First-principles data

Compound, Space group, System, Functional, Electron affinity [eV]
O8 P2 Sn1 Sr1, C2/c, "(20-1) facet, terminated by a half-occupied layer of Sr over O, from the bulk band edges", r2SCAN, 3.17
Ca4GeSe5, I4, "(110) surface, ending in GeSe over CaSe, from the bulk band edges", r2SCAN+rVV10, 3.38
Sr14Al8Ge3, R-3, "(10-11) surface, ending in half a plane of Sr over Sr, from the bulk band edges", HSE06, 2.69
Ag3 Cu1 In4 Te8, P-4, "(001) facet, terminated by a half-occupied layer of Te over AgIn, 2 Te and CuIn, from the bulk band edges", r2SCAN+rVV10, 4.09